At the PBEsol level, K3Sb (P63/mmc) shows a density of 2.377 g/cm³, a mean distance to the nearest neighbour of 3.505 Å, a lattice constant a of 6.012 Å, a lattice constant c of 10.67 Å and a mean distance from the K site to its first shell of neighbours of 3.817 Å. Experiment gives K3Sb (P63/mmc) a density of 2.36 g/cm³ (hexagonal, X-ray density) and a = 6.03, c = 10.69 Å (α).
At the r²SCAN level, CdMg3S4 (R-3m) shows a density of 3.553 g/cm³, a mean distance to the nearest neighbour of 2.624 Å, a lattice constant a of 3.726 Å, a lattice constant c of 36.58 Å and a mean distance from the S site to its 6 nearest neighbours of 2.637 Å.